DFT results

Compound & Space group & System & Functional & Calculated band gap [eV] \\
\hline
rhombohedral SrAl2ZrO6 & #155 & at 16 GPa & PBE & 3.65 \\